First-principles data

We ran PBE+D3(BJ) on a 2D sheet of Mo1 Se4 W1 [Pmmn] (2 monolayers) and found that its electron affinity is 3.85 eV.
When the (11-20) face of Co2 Hf1 Sb2 Ti1 [R3m] (4.2-Å-thick slab) is calculated with PBEsol, the electron affinity is 3.96 eV.
We ran PBE+D3(BJ) on the (11-20) face of Ag1 Ge2 In1 O6 [R-3] (10.4-Å-thick slab) and found that its electron affinity is 5.60 eV.
When the (100) face of Al3 As1 P2 [Imm2] (3.9-Å-thick slab) is calculated with PBEsol, the electron affinity is 3.82 eV.
When the (100) face of As2 Ga3 Sb1 [C2] (6.2-Å-thick slab) is calculated with HSE06@PBE, the electron affinity is 4.58 eV.
We ran PBE+D4 on the (11-20) face of Hg2 Mg1 S2 Se1 [P3m1] (6.4-Å-thick slab) and found that its electron affinity is 4.46 eV.
Measurements on Sb2Se3 (Pnma) find an electron affinity of 4.15 eV. When a sheet of orthorhombic Sb2Se3 [Pnma] (2 layers) is calculated with rev-vdW-DF2, the electron affinity is 4.50 eV.
We ran rSCAN on the (11-20) face of Al2 As1 P1 [P3m1] (9.8-Å-thick slab) and found that its electron affinity is 3.87 eV.
When a 2D sheet of Ga1 S1 [R-3m] (1-layer) is calculated with LDA, the electron affinity is 3.95 eV.
When ZnGeP2 (I-42d) is measured, the electron affinity is 3.5 eV. When the (110) face of chalcopyrite ZnGeP$_2$ [I-42d] (3.9-Å-thick slab) is calculated with PBE, the electron affinity is 4.39 eV.
We ran PBE on the (11-20) face of Al3 As2 Sb1 [P3m1] (10.3-Å-thick slab) and found that its electron affinity is 4.48 eV.
When the (100) face of As4 Ga5 Sb1 [Imm2] (6.1-Å-thick slab) is calculated with PBE, the electron affinity is 4.58 eV.
Experiment gives O1 Sn1 (P4/nmm) an electron affinity of 3.8 eV (printed film about 4 nm thick, UPS). When a 2D sheet of O1 Sn1 [Pmn2$_1$] (3 monolayers) is calculated with HSE06@PBE, the electron affinity is 3.13 eV.
When a 2D sheet of In2 Se1 Te1 [R3m] (1-layer) is calculated with PBE+D3(BJ) (remark: doubtful), the electron affinity is 4.16 eV.
We ran PBEsol on the (010) face of Al1 As5 Ga2 In2 [Cm] (8.2-Å-thick slab) and found that its electron affinity is 3.97 eV.
We ran optB88-vdW on the (100) face of Al1 As3 In2 [I-4m2] (8.4-Å-thick slab) and found that its electron affinity is 3.95 eV.